First-principles data

Compound  Space group  Functional  Atomic volume [Å^3/atom]
Sc3Pt5  Cmmm, No. 65  r2SCAN  17